Crystal  Symmetry  System  Theory  Remark  Result
electron-attachment-induced cleavage of vapor-phase AlBr₂ into neutral AlBr and the atomic bromine anion  -  -  PBE0-D3(BJ)//ωB97X-D3(BJ)  not checked against measurements  thermochemical threshold energy at 0 K -0.77 eV
Br/HfSi(210) (atomic adlayer, Si-terminated substrate, b < c < a)  -  1.07 nm² cell  RPBE//rev-vdW-DF2  not checked against measurements  mean formation energy per adsorbate (0.9 per nm², against Br2(g)) -1.97 eV; mean formation energy per adsorbate (1.9 per nm², against Br2(g)) -1.95 eV; mean formation energy per adsorbate (2.8 per nm², against Br2(g)) -1.91 eV; mean formation energy per adsorbate (3.7 per nm², against Br2(g)) -1.89 eV; mean formation energy per adsorbate (5.6 per nm², against Br2(g)) -1.63 eV; mean formation energy per adsorbate (6.5 per nm², against Br2(g)) -1.52 eV
bare Ru(0001) surface  -  C atom (bonded to H, 2 C and Hf, and to Ru of the surface) of intact adsorbed HfCp2Cl2, coverage 0.99 per nm²  r2SCAN on r2SCAN+rVV10 geometries  at best metastable, as a reacted form is lower  Bader charge of C (ground state) -0.37 e; Bader charge of C (with the core hole, counting its charge) -1.29 e; adsorbate's gain of Bader electrons with the core hole (which overstates the charge transfer) 0.68
hydroxylated m-ZrO₂(-111) slab carrying 4.5 bridging OH per nm²  -  reaction Zr(NMe2)4 → Zr(NMe2)3* + NMe2* (Zr(NMe2)4 = tetrakis(dimethylamido)zirconium) at a full inhibitor layer of (dimethylamino)trimethylsilane (bound by SiMe3(NMe2) + H* → SiC3H9* + C2H7N; 3.0 per nm²), 1.33 nm² cell, gas at 10 Pa  transition-state theory on optB88-vdW//r2SCAN+rVV10  not checked against measurements; a higher saddle may lie on the way; from a constrained structure, not a true saddle; other bonds change too; with estimated vibrations  log10 of the reverse rate constant in s⁻¹ (250 °C) -4.4
the gas-phase dissociative ionization e⁻ + SbH2(NHMe) → SbH2⁺ + NHMe + 2 e⁻  -  -  r2SCAN-D4//ωB97X-D3(BJ)  not checked against measurements  thermochemical threshold energy at 0 K 10.95 eV
reaction ZrF₃(NH₂)(g) + e⁻ → ZrF₃(g) + NH₂⁻(g)  -  -  B2GP-PLYP-D3(BJ)//ωB97X-D3(BJ)  not checked against measurements  thermochemical threshold energy at 0 K 3.71 eV
beta-trisilicon tetranitride  P6₃/m, No. 176  Cr-on-Si substitution (CrSi), charge 0, spin 1, about Cs symmetry, nucleus: Si with 4 N at 1.71 to 1.74 Å, 2.94 Å from the atom with the most spin, mean of 4 alike  r2SCAN on HSE06 geometries  -  net spin on the atom (in its Voronoi cell) 0.008 electrons
gaseous TiCpMe3⁻  -  doublet, anion of: (cyclopentadienyl)trimethyltitanium  ωB97X-D3(BJ)  -  shortest Ti-C distance (center to ligand) 2.180 Å; longest Ti-C distance (center to ligand) 2.519 Å; smallest C-Ti-C angle 95 degrees; largest C-Ti-C angle 110 degrees; smallest C-Ti-Cp angle 113 degrees; largest C-Ti-Cp angle 129 degrees
amorphous InGaZnO₄ with a low mass density of 5.53 g cm⁻³  -  O atom (bonded to 3 In and 1 Ga at 1.88 to 2.44 Å), defect-free, quenched sample 1  LAK on r2SCAN geometries  such values missed their lab check; a learned potential made the glass  quadrupole coupling C_Q of ¹⁷O 2.99 MHz
a-SiCN:H (39 at.% H, Si₃₆N₂₂C₂₈H₅₄)  -  reaction Si-N + HBr → Si-Br + H-N of one molecule with one Si-N bond, at one 1.77 Å bond picked as typical, with the attacked Si bonded to 1 N and 3 C, and the leaving N to 3 Si at angles of 113° and 119° to the bond  rev-vdW-DF2 on r2SCAN+rVV10 geometries  barely checked against measurements; the glass is a bond-switching model; probably about 0.2 eV too low, to judge by coupled cluster on molecules; the highest of 2 saddles  transition-state energy (relative to the free gas and the empty glass) 0.89 eV
cubic zinc-blende Zn₀.₆₇Mg₀.₃₃O with Y substituted on 4.17% of the cation sites and 2.08% of the cation sites left vacant for charge compensation  -  stress-free, one quasi-random Zn29Mg16Y2O48 cell  r2SCAN+rVV10  -  effective coordination number of O 3.9; mean bond length of O 1.972 Å
gaseous tin tetrachloride (SnCl4)  -  Sn atom (bonded to 4 Cl), isolated molecule  PBEsol ΔSCF on r2SCAN+rVV10 geometries  -  core-level Sn 3d5/2 binding-energy shift (relative to Sn bonded to 4 C in gaseous SnMe4) 3.54 eV
the gas-phase dissociative electron attachment e⁻ + GeHCl2 → GeCl2⁻ + H  -  -  PBE0-D3(BJ)//ωB97X-D3(BJ)  not checked against measurements  thermochemical threshold energy at 0 K -0.18 eV
wurtzite-type GaN containing Ti at 12.5% of cation sites and charge-balancing cation vacancies at 4.17% of cation sites  -  stress-free, one quasi-random Ga40Ti6N48 cell, single domain  r2SCAN+rVV10  this method missed its lab check  piezoelectric constant d33 4.1 pm/V; piezoelectric constant d31 -1.7 pm/V; piezoelectric constant d15 -3.0 pm/V; piezoelectric constant d33,f of a clamped film (along c) 3.07 pm/V
gaseous ReH3  -  name: rhenium trihydride  ωB97M-V//ωB97X-D3(BJ)  a ground state's spin is unsure  change in the cation's energy on relaxing from the neutral's geometry -1.36 eV
reaction of Sn(OH)₃(OSi(OH)₃) with HF in water to yield SiF(OH)₃ and Sn(OH)₄  -  undissociated molecules at 1 mol/L in pure water, no explicit solvent  LC-ωPBE-D3(BJ)/SMD//B3LYP-D4  checked against only a few measurements; the continuum hydrates HF too weakly  Gibbs energy of reaction at 25 °C -37.7 kJ/mol
Sn substituting for Ru at the Σ5 (310)[001] symmetric tilt grain boundary in CsCl-type RuAl  -  1.18 solute atoms per nm²  r2SCAN + Landauer transport  this method missed its lab check on pure metals' clean boundaries; may not be converged  specific resistance added to the clean boundary's 0 fΩ m²; specific resistance 2.40 fΩ m²; mean electron reflection probability 75.8 %; Landauer conductance per area 0.3163 ×10¹⁵ S/m²
dehydrated surface of amorphous SiO₂ bearing strained, exposed Si centers and 1.4 free OH groups per square nanometer  -  reaction SiCl4 → SiCl3* + Cl* (opening one of the surface's Si-O bonds), 1.45 nm² cell  rev-vdW-DF2//r2SCAN+rVV10  r2SCAN+rVV10 missed its lab check on barriers; one patch of a glass that a learned potential made; the slab has a lower form  activation barrier (from the adsorbed state) 0.64 eV; transition-state energy (relative to the separated reactants) 0.16 eV
intermediate of the gas-phase ligand exchange Ir(C2H4)2Cp + AlCl3 → Ir(C2H4)2Cl + AlCpCl2  -  singlet, with both the old and the new bonds  r2SCAN-D4//ωB97X-D3(BJ)  not checked against measurements  enthalpy at 298 K relative to the separated reactants -15.4 kJ/mol
ScF₃(100) slab at its fivefold-coordinated site  -  reaction Sc(CO)2* + 3 F* → Sc vacancy + ScF3(CO)2(g) at a top Sc atom (originally bonded to 5 F), 1.62 nm² cell  r2SCAN+rVV10  not checked against measurements; a state may be metastable; the vacancy's form may be peculiar to r2SCAN+rVV10  desorption energy of the etch product 4.59 eV
hydroxylated α-Al2O3(0001), with 15.3 bridging OH per nm²  -  gain peak (mostly the O-H stretch of hydrogen-bonded OH bonded to two Al) in the infrared difference spectrum (after less before, reacting groups only, field normal to the surface, 20 cm-1 line width) of the step O-HfCl3* + H2O → O-HfCl2(OH)* + HCl (earlier: HfCl4 binds at O-H and loses Cl as HCl), 1.4 nm² cell  r2SCAN+rVV10  not checked against measurements; the product may have lower forms  infrared intensity gained (per cell, as that of one line of the same height) 85 km/mol
the gas-phase reaction TaOCl3 → TaOCl2 + Cl  -  -  a collision-limit estimate on r2SCAN-D4//PBE0-D3(BJ)  not checked against measurements  log10 of an upper bound on the high-pressure rate constant in s⁻¹ (200 °C) -35.2; log10 of an upper bound on the high-pressure rate constant in s⁻¹ (300 °C) -26.1; log10 of an upper bound on the high-pressure rate constant in s⁻¹ (400 °C) -19.7
gas-phase reaction WCl3(NMe2)3 → WCl3(NMe2)2 + NMe2  -  -  ωB97M(2)//PBE0-D3(BJ)  not checked against measurements  bond dissociation enthalpy at 298 K 226.2 kJ/mol
HBr adsorbed on bare Al(111)  -  coverage 0.91 per nm², intact  vdW-DF2  the same calculation in r2SCAN+rVV10 missed its lab check; at best metastable, as a reacted form is lower in r2SCAN+rVV10  adsorption energy (negative if bound) -0.21 eV